indium vacancy (V_In) close to the interface of arsenic-terminated In0.5Ga0.5As(001) with Al2O3, d = 5.4 Å from interface 2 into In0.5Ga0.5As, bottom As-terminated (001) face of In0.5Ga0.5As facing Al2O3, 4-fold As coordination by TASK (remark: one site in one model; one charge is only metastable; the same calculation in HSE06 missed its lab check) -> transition level above valence band of In0.5Ga0.5As (0/-1) -0.01 eV, transition level above valence band of In0.5Ga0.5As (-1/-2) 0.97 eV, transition level above valence band of In0.5Ga0.5As (-1/-3) 0.86 eV